Within HSE06-D3//r²SCAN+rVV10, iPrOH adsorbed on a free monolayer of MoS2, with one top S in 16 missing (intact molecule, surface coverage 0.72 nm^-2) (remark: not checked against measurements) is found to have an adsorption energy (negative if bound) of -0.49 eV.